transition-state theory on r2SCAN+rVV10 predicts that (ethylcyclopentadienyl)(pyrrolyl)ruthenium adsorbed on a full inhibitor layer of acetic acid (bound by AcOH → C2H3O2* + ½ H2; 5.6 per nm²) on clean TiN(100) (1.78 nm² supercell) (remark: not checked against measurements; its electronic state is in doubt; with estimated vibrations) has a decadic logarithm of the molecular desorption rate constant in s⁻¹ at 150 °C of 12.1. transition-state theory on rev-vdW-DF2//r2SCAN+rVV10 predicts that diethylzinc adsorbed on a full inhibitor layer of aniline (bound by aniline + OH* → C6H6N* + H2O; 4.2 per nm²) on amorphous HfO2 with 6.7×10¹⁴ OH/cm² (1.19 nm² supercell) (remark: not checked against measurements; one patch of a glass that a learned potential made; with estimated vibrations) has a decadic logarithm of the molecular desorption rate constant in s⁻¹ at 150 °C of 12.8. transition-state theory on r2SCAN+rVV10 predicts that bis(cyclopentadienyl)dimethylhafnium adsorbed on a full inhibitor layer of aniline (bound by aniline → C6H6N* + ½ H2; 5.4 per nm²), less one molecule per cell, on bare Cu(111) (1.48 nm² cell) (remark: not checked against measurements; with estimated vibrations) has a decadic logarithm of the molecular desorption rate constant in s⁻¹ at 150 °C of 12.5.